Mg₂AuAg, thin film exposing the (110) face, ~9 Å thick, outermost Ag replaced by Pd / PBEsol+SOC (remark: doubtful) / near-Fermi-level density of states (DOS, window half-width ≈ 0.2 eV): 0.397 states/eV per atom
monoclinic Sn₂Ge₃ (space group Cm, no. 8), neutral tin monovacancy (VSn) (site 4 of 4), periodic cell with 30 atoms / r2SCAN+D3(BJ) / near-Fermi-level density of states (DOS, window half-width ≈ 0.4 eV): 0.239 states/eV per atom
orthorhombic La₂Pd₃TiSn₄ (space group C222, no. 21), lead incorporated on the tin sublattice (PbSn) (site 2 of 3), 1/12 substitution / DFT-HSE06 / near-Fermi-level density of states (DOS, window half-width ≈ 0.4 eV): 0.384 states/eV per atom
hexagonal Ca₂VIr₃ (space group P6₃/mmc, no. 194), titanium incorporated on the vanadium sublattice (Ti_V), 1/6 substitution / MS-B86bl (remark: doubtful: it includes the strain energy of another functional's geometry) / ΔE_sub: -0.7 eV
fluorite-type NiSi₂, lead incorporated on the nickel sublattice (PbNi), 1/16 substitution / DFT-r2SCAN / unit cell dimension a: 5.475 Å / ⟨dNN⟩ (dopant site, 8-fold coordination): 2.706 Å / lattice volume change on a per-atom basis: 5.402 %
wolframite InNbO₄ / SevenNet-0 (machine-learned potential) / bulk modulus B: 153 GPa; vs experiment: bulk modulus = 179 GPa (wolframite)
monoclinic HfZrS₂Se₂ (space group Pm, no. 6), two-dimensional crystal, layer number N = 1 / HSE06+D3(BJ) / calculated electronic band gap: 1.5 eV
rhombohedral PtPd₂Ge₄ (space group R-3m, no. 166), (11-20) face, slab thickness = 9.8 Å / SevenNet-l3i5 (machine-learned potential) / surface energy: 0.7 J m-2
monoclinic Zr₄NiS₈ (space group C2/m, no. 12) / DFT-PBEsol / near-Fermi-level density of states (DOS, window half-width ≈ 0.4 eV): 0.337 states/eV per atom / GH: 40.46 GPa / aggregate Young's modulus Y (VRH): 101.2 GPa / Voigt-Reuss-Hill Poisson ratio ν_VRH: 0.251 / polycrystalline longitudinal elastic wave velocity vl: 5.181 km/s / speed of sound (shear waves, polycrystal): 2.989 km/s
CaCu3Ir4O12 (space group Im-3) / DFT-r2SCAN / near-Fermi-level density of states (DOS, window half-width ≈ 0.4 eV): 0.650 states/eV per atom
trigonal Hf₂ZrC₂N (space group P-3m1, no. 164) / GAM / near-Fermi-level density of states (DOS, window half-width ≈ 0.2 eV): 0.164 states/eV per atom
Ca2Mg4Zn (space group R-3m) / DFT-HSE06 / near-Fermi-level density of states (DOS, window half-width ≈ 0.2 eV): 0.439 states/eV per atom
M'-YTaO₄ (space group P2/c, no. 13), molybdenum incorporated on the tantalum sublattice (MoTa), 1/4 substitution / GAM / total spin moment ms of the cell: 1 μB / largest local magnetic moment (spin contribution): 0.831 μB
tetragonal Y₃Ni₂Zn (space group P4/mmm, no. 123), (101) face, slab thickness = 9.7 Å / DFT-HSE06 (remark: doubtful: it includes the strain energy of another functional's geometry) / surface energy: 1.4 J m-2
monoclinic Zn₃PBrI₂ (space group Pm, no. 6), germanium incorporated on the phosphorus sublattice (GeP), 1/4 substitution / MS0 / total spin moment ms of the cell: 0.989 μB / largest local magnetic moment (spin contribution): 0.206 μB
tetragonal Hf₅SnSb₂ (space group I4/mcm, no. 140) / DFT-PBEsol / formation energy per atom: -0.5 eV per atom
monoclinic KNO₂ (space group P2₁/c, no. 14), (001) face, slab thickness = 16.8 Å / DFT-HSE06 / electron affinity: 1.7 eV
Mn (space group P63/mmc), neutral Mn vacancy (site 2 of 2), 36-atom cell, from the pure elements / MEAM (force field) / formation energy E_f: 1.0 eV
D022 VAl₃, platinum incorporated on the aluminum sublattice (Pt_Al) (site 1 of 2), 1/27 substitution / DFT-r2SCAN / near-Fermi-level density of states (DOS, window half-width ≈ 0.4 eV): 0.426 states/eV per atom
La3NiSi3 (space group Imm2), (010) surface, 6.5 Å film / DFT (LDA) / near-Fermi-level density of states (DOS, window half-width ≈ 0.2 eV): 1.185 states/eV per atom
tetragonal NaMg₂AlS₄ (space group I-42m, no. 121) / PET-MAD-S 1.6 (machine-learned potential) / elastic tensor component C44: 30.25 GPa / Voigt-Reuss-Hill Poisson ratio ν_VRH: 0.340 / polycrystalline longitudinal elastic wave velocity vl: 6.069 km/s / speed of sound (shear waves, polycrystal): 2.987 km/s / Debye temperature from elastic constants: 352.2 K
NaInTiF6 (space group P312) / DFT-HSE06 (remark: doubtful: two programs disagree under PBEsol) / lattice parameter c: 5.739 Å
TaAs₂, thin film exposing the (101) face, ~10 Å thick, outermost As replaced by P / DFT-PBEsol / near-Fermi-level density of states (DOS, window half-width ≈ 0.2 eV): 0.461 states/eV per atom
SbAsSSe2 (space group Cm) / r2SCAN+D4 / hole effective mass (harmonic mean over directions): 0.547 m0 / median optical transition energy: 2.716 eV / excess enthalpy over a mechanical mixture of R-3m Sb₂SSe₂ and R-3m As₂SSe₂: -2.334 meV per atom
monoclinic Cd₃SSeTe (space group Cc, no. 9), (010) face, slab thickness = 11.3 Å / r2SCAN+D4 / surface energy: 0.4 J m-2
Ta₂W₉Mo, thin film exposing the (10-10) face, around 8 Å thick, {211} surface in the parent cubic setting / DFT-HSE06 / near-Fermi-level density of states (DOS, window half-width ≈ 0.2 eV): 0.503 states/eV per atom
orthorhombic TaRh (space group Pmma, no. 51), (001) face, slab thickness = 9.6 Å / DFT-PBEsol / near-Fermi-level density of states (DOS, window half-width ≈ 0.4 eV): 0.953 states/eV per atom
tetragonal Cs₅CuO₂Te (space group P4/mmm, no. 123), neutral copper monovacancy (VCu), 36-atom host supercell, chemical potentials taken from the elemental phases / MACE-MPA-0+D3(BJ) (machine-learned potential) / formation energy E_f: 1.4 eV
monoclinic Sr₂Ta₂O₇ (space group C2/m, no. 12) / DFT-HSE06 / calculated lowest direct band-gap energy E_dir: 6.365 eV; vs experiment: Sr2Ta2O7 (Cmcm): band gap = 4.5 eV
Sr4CaO5 (space group I4/m), (110) surface, 22.6 Å film / MACE-MPA-0+D3(BJ) (machine-learned potential) / surface energy: 1.2 J m-2
cubic Ca₃Ni₄Si₄ (space group I-43m, no. 217), neutral calcium monovacancy (VCa), 33-atom host supercell, chemical potentials taken from the elemental phases / MACE-MPA-0 (machine-learned potential) / formation energy E_f: 2.2 eV
tetragonal TaNb₄Cu₄Si₄ (space group I4/m, no. 87), neutral silicon monovacancy (VSi), 26-atom host supercell, chemical potentials taken from the elemental phases / DFT-HSE06 (remark: doubtful: it includes the strain energy of another functional's geometry) / formation energy E_f: 3.9 eV